bare Ir(111), ordered monolayer of the amine C6H7N (R-NH2 → RNH2*, R = phenyl), 5.24 molecules per nm², 2 per cell by rev-vdW-DF2 (remark: this kind of calculation missed its lab check; not every molecule is bonded to the surface) → monolayer thickness (from the uncoated surface's top atom to the molecules', not counting H) 6.3 Å
uncovered (10-10) surface of hexagonal wurtzite-type ZnO, ordered monolayer of the sulfonic acid C6H6O3S (R-SO3H → RSO3* + H*, R = phenyl, H* on a surface anion), molecular coverage 3.98 nm⁻², 2 per periodic cell by rev-vdW-DF2 (remark: this kind of calculation missed its lab check) → monolayer thickness (from the uncoated surface's top atom to the molecules', not counting H) 6.5 Å
bare ZrN(100), ordered monolayer of the thiol C4H10S (R-SH → RS* + ½ H2, R = butyl), 3.82 molecules per nm², 2 per cell by rev-vdW-DF2 (remark: this kind of calculation missed its lab check) → monolayer thickness (from the uncoated surface's top atom to the molecules', not counting H) 5.3 Å
bare tetragonal SrTiO3(001), SrO-ended, ordered monolayer of the carboxylic acid C13H26O2 (R-COOH → RCOO* + H*, R = dodecyl, H* on a surface anion), molecular coverage 3.3 nm⁻², 1 per periodic cell by rev-vdW-DF2 (remark: this kind of calculation missed its lab check) → monolayer thickness (from the uncoated surface's top atom to the molecules', not counting H) 11.0 Å
clean (110) facet of RuO2, ordered monolayer of the alcohol C8H18O (R-OH → RO* + H*, R = octyl, H* on a surface anion), molecular coverage 2.55 nm⁻², 1 per periodic cell by rev-vdW-DF2 (remark: this kind of calculation missed its lab check; r2SCAN+rVV10's magnetism here may be an artefact; without spin, though the layer may be magnetic) → monolayer thickness (from the uncoated surface's top atom to the molecules', not counting H) 5.4 Å
uncovered (110) surface of GeO2 with the rutile structure, ordered monolayer of the sulfonic acid C12H26O3S (R-SO3H → RSO3* + H*, R = dodecyl, H* on a surface anion), molecular coverage 3.74 nm⁻², 2 per periodic cell by rev-vdW-DF2 (remark: this kind of calculation missed its lab check; sensitive to the slab's thickness) → monolayer thickness (from the uncoated surface's top atom to the molecules', not counting H) 11.9 Å
bare monoclinic ZrO2(-111), ordered monolayer of the alcohol C8H18O (R-OH → RO* + H*, R = octyl, H* on a surface anion), 4.51 molecules per nm², 2 per cell by rev-vdW-DF2 (remark: this kind of calculation missed its lab check; protons moved, so the layer isn't quite the equation's product) → monolayer thickness (from the uncoated surface's top atom to the molecules', not counting H) 9.0 Å
clean Au(111) single-crystal surface, ordered monolayer of the alkyne C14H26 (R-C≡CH → RCC* + ½ H2, R = dodecyl), molecular coverage 4.58 nm⁻², 1 per periodic cell by rev-vdW-DF2 (remark: this kind of calculation missed its lab check; without the herringbone reconstruction) → monolayer thickness (from the uncoated surface's top atom to the molecules', not counting H) 14.2 Å